Computed values

ordered Hf₀.₂Ti₀.₈N (Immm, No. 71), at 4 GPa by PBE → unit cell dimension a 3.038 Å, length of lattice vector b 4.301 Å, lattice parameter c 15.20 Å, density 7.358 g/cm3, average nearest-neighbour interatomic distance 2.123 Å, d_min(N–first shell) 2.107 Å
ScLuSi₂O₇ (C2, No. 5) by PBEsol → unit cell dimension a 6.616 Å, length of lattice vector b 8.630 Å, lattice parameter c 4.700 Å, density 4.911 g/cm3, average nearest-neighbour interatomic distance 1.726 Å, lattice parameter β (conventional cell) 102.0 deg
MoReS₄ (molybdenum rhenium sulfide), nanosheet by PBE → unit cell dimension a 3.144 Å, length of lattice vector b 5.564 Å, average nearest-neighbour interatomic distance 2.397 Å, thickness between the outermost atoms 3.266 Å, d_min(Mo–first shell) 2.407 Å, maximum first-shell bond length around molybdenum 2.465 Å
ZrMoS₅ (zirconium molybdenum sulfide) (I4mm, No. 107), at 2 GPa by PBEsol → unit cell dimension a 6.423 Å, lattice parameter c 11.27 Å, density 2.482 g/cm3, average nearest-neighbour interatomic distance 2.253 Å, d_min(S–first shell) 2.173 Å, maximum first-shell bond length around sulfur 2.409 Å